Simulation summary

Si(100)-(2×1)-H with singly H-terminated dimer atoms, reaction Si-H* + MoO2Cl2 → Si-Cl* + MoHO2Cl (ligand's swap with surface hydrogen), 1.18 nm² supercell | transition-state theory on r²SCAN+rVV10 (remark: not checked against measurements) | base-10 logarithm of the rate constant (s⁻¹) at 300 °C, with the adsorbed state as the initial state 3.5 | base-10 logarithm of the rate constant (s⁻¹) at 400 °C, with the adsorbed state as the initial state 4.8
AlN(10-10), with one NH2 on each top Al and one H on each top N, reaction N-H* + Hf(NMe2)4 → N-Hf(NMe2)3* + HNMe2 (first ligand exchange), 0.93 nm² cell | transition-state theory on ωB97M-V//r²SCAN+rVV10 (remark: r2SCAN+rVV10 missed its lab check on barriers; a higher saddle may lie on the way; crowded by its periodic images) | base-10 logarithm of the rate constant (s⁻¹) at 100 °C, with the adsorbed state as the initial state 5.0 | base-10 logarithm of the rate constant (s⁻¹) at 200 °C, with the adsorbed state as the initial state 6.7 | base-10 logarithm of the rate constant (s⁻¹) at 300 °C, with the adsorbed state as the initial state 7.7 | base-10 logarithm of the rate constant (s⁻¹) at 400 °C, with the adsorbed state as the initial state 8.5
clean Si0.5Ge0.5(001)-2×1, strained to the lattice of Si (−2.0%), reaction SiH4(g) → SiH3* + H* (dissociative adsorption) at the two atoms of one dimer (bare Si and bare Si), 2.36 nm² cell | transition-state theory on r²SCAN+rVV10 (remark: this method missed its lab check on barriers; one random arrangement of the alloy) | base-10 logarithm of the rate constant (s⁻¹) at 800 °C, with the adsorbed state as the initial state 10.5 | base-10 logarithm of the rate constant (s⁻¹) at 1000 °C, with the adsorbed state as the initial state 10.8
amorphous SiO2 with 4.1 OH per nm², etch step (*O)2Si(OH)2 + H2O(g) + H2O(g) → (*O)Si(OH)3 + *OH + H2O(g) (H2O breaking the Si-O back bond, with a second H2O as the proton's relay; once the site has reacted with 1 H2O), at the Si that starts bonded to O at 1.61, O at 1.63, O at 1.63 and O at 1.63 Å, whose 1.63 Å bond breaks, 1.45 nm² cell | transition-state theory on r²SCAN+rVV10 (remark: this method missed its lab check on barriers; a barrierless path may exist; one patch of a glass that a learned potential made; one site of one small amorphous model; the surface is metastable, as it has a lower form) | log10 of the forward rate constant (s⁻¹) at 25 °C, starting from the adsorbed reactant -10.8 | log10 of the forward rate constant (s⁻¹) at 250 °C, starting from the adsorbed reactant -0.9 | log10 of the forward rate constant (s⁻¹) at 600 °C, starting from the adsorbed reactant 4.4
(0001)-oriented β-Si3N4 covered by NH2 and NH species at respective areal densities of 6.0 and 6.0 per nm², etch step (*N)2(*NH)Ge(NH2) + HF(g) + H2O(g) → (*N)2(*NH)GeF + H2O(g) + NH3(g) (HF replacing NH2, with H2O as the proton's relay; Ge in place of the reacting Si atom), cell area 1.50 nm² | transition-state theory on RPBE//r²SCAN+rVV10 (remark: r2SCAN+rVV10 missed its lab check on barriers) | log10 of the forward rate constant (s⁻¹) at 25 °C, starting from the adsorbed reactant -5.6 | log10 of the forward rate constant (s⁻¹) at 250 °C, starting from the adsorbed reactant 2.0 | log10 of the forward rate constant (s⁻¹) at 600 °C, starting from the adsorbed reactant 6.1
Re(0001) with 3.8 F per nm² on its terrace, etch step *ReF3 + *F → ReF4(g) (the Re is an adatom, and takes F from the terrace), 1.05 nm² cell | transition-state theory on RPBE//r²SCAN+rVV10 (remark: not checked against measurements; a structure isn't fully relaxed; the path was followed in a higher electronic state; the products lie above the transition state) | base-10 logarithm of the forward rate constant in s⁻¹ at 25 °C, with an intermediate as the initial state 3.0 | base-10 logarithm of the forward rate constant in s⁻¹ at 250 °C, with an intermediate as the initial state 7.4 | base-10 logarithm of the forward rate constant in s⁻¹ at 600 °C, with an intermediate as the initial state 9.7
clean Si(001)-(2×1) surface with one Sn substituted just below the reaction site, reaction Si2H6(g) → Si2H5* + H* (dissociative adsorption) at the two atoms of one dimer (bare Si and bare Si), 2.36 nm² supercell | transition-state theory on rev-vdW-DF2//r²SCAN+rVV10 (remark: r2SCAN+rVV10 missed its lab check on barriers) | base-10 logarithm of the rate constant (s⁻¹) at 800 °C, with the adsorbed state as the initial state 11.0 | base-10 logarithm of the rate constant (s⁻¹) at 1000 °C, with the adsorbed state as the initial state 11.2
hydroxylated (0001) surface of α-Al2O3 with a bridging OH density of 15.3 nm⁻², reaction (O)2AlMe* + H2O → (O)2Al(OH)* + CH4 (co-reactant's ligand exchange; following O-H* + AlMe3 → O-AlMe2* + CH4 and then O-H* + O-AlMe2* → (O)2AlMe* + CH4; the grafted Al is bonded to one Al, two O and one OH of the surface), 1.37 nm² supercell | transition-state theory on r²SCAN+rVV10 (remark: this method missed its lab check on barriers; a higher saddle may lie on the way) | base-10 logarithm of the rate constant (s⁻¹) at 300 °C, with the adsorbed state as the initial state 2.0 | base-10 logarithm of the rate constant (s⁻¹) at 400 °C, with the adsorbed state as the initial state 3.5
bare anatase TiO2(101), reaction HfCl3* → HfCl2* + Cl* (further dissociation; following HfCl4 → HfCl3* + Cl*; the grafted Hf is bonded to three O of the surface), 1.16 nm² cell | transition-state theory on HSE06-D3(BJ)//r²SCAN+rVV10 (remark: not checked against measurements) | log10 of the rate constant in s⁻¹ at 100 °C 11.1 | log10 of the rate constant in s⁻¹ at 200 °C 11.3 | log10 of the rate constant in s⁻¹ at 300 °C 11.5 | log10 of the rate constant in s⁻¹ at 400 °C 11.6
Pt(111) with 0.9 F per nm² on its terrace, etch step *Pt + *F → PtF(g) (the Pt is an adatom, and takes F from the terrace), 1.07 nm² cell | transition-state theory on r²SCAN+rVV10 (remark: not checked against measurements; another form of the site takes a further ligand with no barrier; its electronic state is in doubt; the products lie above the transition state; the saddle may be that of another motion) | log10 of the rate constant for crossing the barrier (in s⁻¹) at 25 °C 8.8 | log10 of the rate constant for crossing the barrier (in s⁻¹) at 250 °C 10.3 | log10 of the rate constant for crossing the barrier (in s⁻¹) at 600 °C 11.2
otherwise H-covered Ge(001) with a (2×1) reconstruction, reaction BH3(g) → BH2* + H* (dissociative adsorption; BH2 goes to the Sn atom and H to the Ge atom) at the two atoms of one dimer (bare Ge and bare Sn), 2.56 nm² supercell | transition-state theory on rev-vdW-DF2//r²SCAN+rVV10 (remark: r2SCAN+rVV10 missed its lab check on barriers) | base-10 logarithm of the rate constant (s⁻¹) at 300 °C, with the adsorbed state as the initial state 10.6 | base-10 logarithm of the rate constant (s⁻¹) at 400 °C, with the adsorbed state as the initial state 10.9 | base-10 logarithm of the rate constant (s⁻¹) at 500 °C, with the adsorbed state as the initial state 11.2
hydroxylated β-Ga2O3(010), with 5.8 terminal OH and 5.8 bridging OH per nm², reaction O-H* + ZrCl4 → O-ZrCl3* + HCl (first ligand exchange), 1.37 nm² cell | transition-state theory on rev-vdW-DF2//r²SCAN+rVV10 (remark: r2SCAN+rVV10 missed its lab check on barriers; other bonds change too; the products lie above the transition state) | base-10 logarithm of the rate constant (s⁻¹) at 100 °C, with the adsorbed state as the initial state 2.4 | base-10 logarithm of the rate constant (s⁻¹) at 200 °C, with the adsorbed state as the initial state 4.5 | base-10 logarithm of the rate constant (s⁻¹) at 300 °C, with the adsorbed state as the initial state 5.9 | base-10 logarithm of the rate constant (s⁻¹) at 400 °C, with the adsorbed state as the initial state 6.8